When the reaction O-SbCl2* + Te(SiMe3)2 → O-SbCl(Te(SiMe3))* + SiMe3Cl (ligand swap with a co-reactant; following O-H* + SbCl3 → O-SbCl2* + HCl; the grafted Sb is bonded to one O of the surface) on α-cristobalite SiO2(101) with 4.9 single silanols per nm² (1.63 nm² cell) is calculated with transition-state theory on r2SCAN+rVV10 (remark: not checked against measurements), the log10(k/s⁻¹) from the adsorbed state at 100 °C is -0.9, the log10(k/s⁻¹) from the adsorbed state at 200 °C is 1.8, the log10(k/s⁻¹) from the adsorbed state at 300 °C is 3.5 and the log10(k/s⁻¹) from the adsorbed state at 400 °C is 4.7.